DFT results

crystal & symmetry & theory & result \\
\hline
P1 Sc1 Zr1 & Pnma, No. 62 & DFT-r2SCAN & flat-surface absorptance averaged over the solar spectrum 48 %; −ε1/ε2 at 633 nm 0.00; spectral reflectance at 633 nm 53 %; absolute reflectance anisotropy between polarizations at 633 nm 5 points; ratio of the two largest principal plasma energies (smaller/larger) 0.82 \\
Ga6PbSi4 & R-3c & DFT-r2SCAN & flat-surface absorptance averaged over the solar spectrum 18 %; −ε1/ε2 at 350 nm 2.06; spectral reflectance at 350 nm 83 %; visible light transmittance of a film 10 nm thick 8 %; absolute reflectance anisotropy between polarizations at 350 nm 2 points; ratio of the two largest principal plasma energies (smaller/larger) 0.85 \\
MgPtGe & F-43m & DFT-r2SCAN & flat-surface absorptance averaged over the solar spectrum 25 %; −ε1/ε2 at 633 nm 2.56; spectral reflectance at 633 nm 83 %; visible light transmittance of a film 10 nm thick 58 %; absolute reflectance anisotropy between polarizations at 633 nm 0 points \\
Ba2Au & Pnma & DFT-r2SCAN & flat-surface absorptance averaged over the solar spectrum 44 %; −ε1/ε2 at 633 nm 0.72; spectral reflectance at 633 nm 58 %; visible light transmittance of a film 10 nm thick 50 % \\
As1 Pd1 S1 & P2_13, No. 198 & DFT-r2SCAN & flat-surface absorptance averaged over the solar spectrum 50 %; visible light transmittance of a film 200 nm thick 0.0 % \\
RuIrP & F-43m & DFT-r2SCAN & flat-surface absorptance averaged over the solar spectrum 28 %; −ε1/ε2 at 450 nm 0.00; spectral reflectance at 450 nm 45 %; absolute reflectance anisotropy between polarizations at 450 nm 0 points \\
Cu8 Li15 Sn6 & P-3, No. 147 & DFT-r2SCAN & flat-surface absorptance averaged over the solar spectrum 39 %; −ε1/ε2 at 633 nm 0.00; spectral reflectance at 633 nm 44 %; visible light transmittance of a film 10 nm thick 33 %; absolute reflectance anisotropy between polarizations at 633 nm 0 points; ratio of the two largest principal plasma energies (smaller/larger) 1 \\
Cu1 Ge1 Li2 & Fm-3m, No. 225 & DFT-r2SCAN & flat-surface absorptance averaged over the solar spectrum 29 %; −ε1/ε2 at 633 nm 0.34; spectral reflectance at 633 nm 55 %; visible light transmittance of a film 10 nm thick 29 %; absolute reflectance anisotropy between polarizations at 633 nm 0 points; ratio of the two largest principal plasma energies (smaller/larger) 1 \\
Al2 Mg3 Pd1 Zn3 & P-62m, No. 189 & DFT-r2SCAN & flat-surface absorptance averaged over the solar spectrum 23 %; −ε1/ε2 at 532 nm 0.94; spectral reflectance at 532 nm 74 %; visible light transmittance of a film 10 nm thick 15 % \\
Ba1 Rh1 Si1 & Pnma, No. 62 & DFT-r2SCAN & flat-surface absorptance averaged over the solar spectrum 59 %; −ε1/ε2 at 633 nm 0.00; spectral reflectance at 633 nm 39 %; visible light transmittance of a film 10 nm thick 46 %; absolute reflectance anisotropy between polarizations at 633 nm 21 points; mean imaginary relative permittivity ε″ due to interband transitions in the 800–2500 nm range 16.8 \\
B2 Be1 Ir5 Mg2 & P4/mbm, No. 127 & DFT-r2SCAN & flat-surface absorptance averaged over the solar spectrum 40 %; −ε1/ε2 at 633 nm 0.11; spectral reflectance at 633 nm 48 %; visible light transmittance of a film 10 nm thick 39 %; absolute reflectance anisotropy between polarizations at 633 nm 5 points; ratio of the two largest principal plasma energies (smaller/larger) 0.52 \\
Sr2ZnSiC6 & P-6m2 & DFT-r2SCAN & flat-surface absorptance averaged over the solar spectrum 57 %; −ε1/ε2 at 800 nm 0.00; spectral reflectance at 800 nm 34 %; visible light transmittance of a film 10 nm thick 44 %; absolute reflectance anisotropy between polarizations at 800 nm 11 points \\
B4 Ca1 Mg1 & P6/mmm, No. 191 & DFT-r2SCAN & flat-surface absorptance averaged over the solar spectrum 44 %; −ε1/ε2 at 633 nm 0.64; spectral reflectance at 633 nm 52 %; visible light transmittance of a film 10 nm thick 60 %; absolute reflectance anisotropy between polarizations at 633 nm 6 points \\
L21 ScAu2Al & - & DFT-r2SCAN & flat-surface absorptance averaged over the solar spectrum 36 %; −ε1/ε2 at 633 nm 0.79; spectral reflectance at 633 nm 66 %; visible light transmittance of a film 10 nm thick 37 %; absolute reflectance anisotropy between polarizations at 633 nm 0 points; ratio of the two largest principal plasma energies (smaller/larger) 1 \\
HfRh3 & Pm-3m & DFT-r2SCAN & flat-surface absorptance averaged over the solar spectrum 37 %; −ε1/ε2 at 633 nm 0.70; spectral reflectance at 633 nm 69 %; visible light transmittance of a film 10 nm thick 34 %; absolute reflectance anisotropy between polarizations at 633 nm 0 points; ratio of the two largest principal plasma energies (smaller/larger) 1 \\
Hf2SnN MAX phase & P63/mmc & r²SCAN+rVV10 & flat-surface absorptance averaged over the solar spectrum 38 %; −ε1/ε2 at 633 nm 0.00; spectral reflectance at 633 nm 50 %; absolute reflectance anisotropy between polarizations at 633 nm 3 points \\
Heusler ScPd2Al & Fm-3m & DFT-r2SCAN & flat-surface absorptance averaged over the solar spectrum 38 %; −ε1/ε2 at 633 nm 1.00; spectral reflectance at 633 nm 61 %; visible light transmittance of a film 10 nm thick 55 % \\
Al1 Ir1 Si1 & F-43m, No. 216 & DFT-r2SCAN & flat-surface absorptance averaged over the solar spectrum 29 %; −ε1/ε2 at 532 nm 0.32; spectral reflectance at 532 nm 42 %; visible light transmittance of a film 10 nm thick 52 %; absolute reflectance anisotropy between polarizations at 532 nm 0 points \\
Nb1 S3 & P2_1/m, No. 11 & DFT-r2SCAN & flat-surface absorptance averaged over the solar spectrum 56 %; −ε1/ε2 at 633 nm 0.00; spectral reflectance at 633 nm 41 %; visible light transmittance of a film 10 nm thick 63 % \\
Hg1 Li2 & P6/mmm, No. 191 & DFT-r2SCAN & flat-surface absorptance averaged over the solar spectrum 16 %; −ε1/ε2 at 555 nm 3.22; spectral reflectance at 555 nm 86 %; visible light transmittance of a film 10 nm thick 40 %; absolute reflectance anisotropy between polarizations at 555 nm 4 points; ratio of the two largest principal plasma energies (smaller/larger) 0.83 \\
Ni3In2S2 & R-3m & r²SCAN+rVV10 & flat-surface absorptance averaged over the solar spectrum 52 %; −ε1/ε2 at 633 nm 0.00; spectral reflectance at 633 nm 40 %; visible light transmittance of a film 10 nm thick 36 %; absolute reflectance anisotropy between polarizations at 633 nm 10 points; ratio of the two largest principal plasma energies (smaller/larger) 1 \\
Ag2 Al1 Ti2 & I4/mmm, No. 139 & DFT-r2SCAN & flat-surface absorptance averaged over the solar spectrum 41 %; −ε1/ε2 at 300 nm 0.04; spectral reflectance at 300 nm 39 %; visible light transmittance of a film 10 nm thick 23 %; absolute reflectance anisotropy between polarizations at 300 nm 8 points; ratio of the two largest principal plasma energies (smaller/larger) 1 \\
LiCuAl5 & P4/mmm & DFT-r2SCAN & flat-surface absorptance averaged over the solar spectrum 27 %; −ε1/ε2 at 250 nm 2.08; spectral reflectance at 250 nm 76 %; visible light transmittance of a film 10 nm thick 10 %; absolute reflectance anisotropy between polarizations at 250 nm 1 points; ratio of the two largest principal plasma energies (smaller/larger) 1 \\
Ba1 Cu6 P2 & P4/mmm, No. 123 & r²SCAN+rVV10 & flat-surface absorptance averaged over the solar spectrum 49 %; −ε1/ε2 at 633 nm 0.00; spectral reflectance at 633 nm 46 % \\